First-principles data

Y7RuI12 (R-3), Lu substituting for Y (6-fold site), 1 in 14; DFT (r2SCAN); substitution energy: 0.39 eV
rhombohedral Fe4Co3Ni (R-3m, no. 166), neutral Fe-on-Co antisite (site 2 of 2), supercell of 32 atoms; DFT (PBEsol); near-Fermi-level density of states (DOS, window half-width ≈ 0.4 eV): 0.963 states/eV per atom; spin polarization around the Fermi energy: -64.22 %; total spin moment per cell: 67.42 μ_B; highest spin moment of any atom: 2.746 μ_B